DFT results

| Formula | Case | Theory | Remark | C_Q(¹¹⁵In) [MHz] | Quadrupole asymmetry parameter η |
|---|---|---|---|---|---|
| a-InGaZnO4 model prepared by cooling at 3 K/ps | In atom (neighbours O at 2.04, 2.07, 2.11 and 2.11 Å; nearest metal Zn at 3.16 Å; 3.92 Å from the defect) at an O vacancy (charge +2; the missing O was bonded to 3 Ga; nearest metals Ga at 1.7 Å, Ga at 2.1 Å, Ga at 2.7 Å, Ga at 2.7 Å and In at 3.3 Å) | LAK on r²SCAN geometries | such values missed their lab check, which had only other elements; a learned potential made the glass; includes a lasting rearrangement of the glass | -214 | 0.24 |